Simulation summary

With HSE, we obtain for diffusion of interstitial zinc in ZrO$_2$ (#137) (tetragonal, q = +2) (remark: r2SCAN's barrier changed by +0.35 eV from the smaller supercell to the larger, so it may not be converged in the cell's size; With this defect the whole of the smaller supercell can distort from the tetragonal structure, and fall in r2SCAN by 0.3 eV) a migration energy (E$_m$) for three-dimensional transport of 2.44 eV. With r²SCAN, we obtain for diffusion of nitrogen-site sulfur via nitrogen vacancies in Si$_2$N$_2$O (#36) (orthorhombic, q = +2) (remark: r2SCAN's barrier changed by -0.34 eV from the smaller supercell to the larger, so it may not be converged in the cell's size; Of the many placings with an O atom on a site of N, only 15 close ones were among the starts) an E$_{mig}$ along [0 0 1] of 5.12 eV, an energy at the top of the highest solute-atom jump of 4.71 eV, an upper-bound migration barrier for 2D percolation within the (1 0 0) plane of 5.41 eV and an upper bound for the barrier height of long-range 3-D migration of 8.05 eV. Calculations on F migration by the vacancy mechanism in Al2O3 (C2/m) (θ-phase, on O's site, paired with a vacancy of O, charge +1) with r²SCAN (remark: only the highest hops were relaxed with spin polarisation) yield a migration barrier at least along [0 1 0] of 3.53 eV and an energy at the top of the highest solute-atom jump of 3.25 eV.